Simulation summary

Q: What does r2SCAN+U give for MgCr2O6 (magnesium chromium oxide) (space group Amm2)?
A: The electron density-of-states effective mass is 3.2 m_0, the effective density of states in the conduction band at 300 K is 1.4e+20 cm⁻³, the gap to the next-higher conduction band in the same spin channel is 0.31 eV, the opposite-spin CB edge relative to the overall CB minimum is 0.57 eV, the effective hole mass is 8.9 m_0 and the valence-band density-of-states effective mass is 12 m_0.

Task: estimate the DFT (r2SCAN) result for Ca2BiF (calcium bismuth fluoride) (space group P4/nmm).
Answer: electron density-of-states effective mass 2.0 m_0, effective density of states in the conduction band at 300 K 6.9e+19 cm⁻³, energy separation between the two lowest conduction bands 0.18 eV, effective hole mass 0.36 m_0, valence-band density-of-states effective mass 0.90 m_0 and NV (300 K) 2.2e+19 cm⁻³